rhombohedral HfTe (#166); rev-vdW-DF2; total magnetic moment per atom 0.00 μB/atom